compound	space group	functional	calculated minimum vertical gap between the valence and conduction bands [eV]	calculated E$_{g}$^SOC [eV]
rhombohedral Rb$_{2}$Th(BO$_{3}$)$_{2}$	R-3m, no. 166	r²SCAN	4.67	4.67